First-principles data

gaseous SbH2(OiPr)⁻, doublet, anion of: dihydrido(isopropoxo)antimony / ωB97X-D3(BJ) / highest net Hirshfeld spin carried by any one H atom bonded only to the central Sb: 0.08 / net spin on the OCH(CH₃)₂ ligand by Hirshfeld partitioning: 0.17